DFT results

[r2SCAN meta-GGA] ScZrFeNi in P4mm, no. 99: nearest neighbours (Zr–Fe) = 2.69 Å, nearest neighbours (Zr–Ni) = 2.76 Å, nearest neighbours (Sc–Fe) = 2.78 Å
[r2SCAN meta-GGA] LaY3Al4O12 in R32: electron density of states mass = 3.2 m_e, effective density of conduction states at 300 K = 1.4e+20 per cm³, distance to the next conduction band = 0.00 eV, hole mass = 1.7 m_e, hole density of states mass = 3.1 m_e, effective density of valence states at 300 K = 1.4e+20 per cm³
[r2SCAN meta-GGA] Ti3NbAl2 in P-3m1, no. 164: mean Bader basin volume (Ti) = 12.6 Å³, mean Bader basin volume (Nb) = 20.9 Å³, mean Bader basin volume (Al) = 20.3 Å³
[r²SCAN+rVV10] NpI3 in Cmcm: electron mass within layers = 19 m_e, electron density of states mass = 6.5 m_e, effective density of conduction states at 300 K = 4.2e+20 per cm³, distance to the next conduction band of its spin = 0.00 eV, hole mass = 2.3 m_e, hole mass within layers = 1.8 m_e